* S$_2$Se$_6$TiZr$_3$ [C2/m]: DFT (LDA) (remark: doubtful: the gap is so narrow that the bands may be crossed or inverted) calculated lowest direct bandgap 0.052 eV